Simulation summary

When an O atom (bonded to 2 In and 1 Ga; 3.04 Å from the defect) at an O vacancy (charge 0; the missing O was bonded to 1 In and 2 Ga; nearest metals Ga at 1.5 Å, In at 1.8 Å, Ga at 2.3 Å, Ga at 3.2 Å and Ga at 3.4 Å) in amorphous indium gallium oxide with an atomic In:Ga ratio of 1:5 is calculated with DFT-r2SCAN (remark: not checked against measurements; a learned potential made the glass; with the core hole its sign may differ), the O 1s binding energy shift in the initial-state approximation, relative to the O mean in the pristine film is -0.24 eV and the ΔEB(O 1s, initial state) with respect to the same site in the defect-free cell is -0.20 eV.